Calculated properties

| Compound | Case | Functional | Remark | Molecular adsorption energy (negative if bound) [eV] |
|---|---|---|---|---|
| a-SiO2 with an OH site density of 4.1 sites/nm² | bis(cyclopentadienyl)cobalt adsorbed on a full inhibitor layer of bis(dimethylamino)dimethylsilane (bound by SiMe2(NMe2)2 + H* → SiC4H12N* + C2H7N; 2.1 per nm²), less one molecule per cell,, 1.45 nm² cell | r²SCAN+rVV10 | not checked against measurements; one patch of a glass that a learned potential made; the reference layer relaxed to a lower form; the slab has a lower form | -0.67 |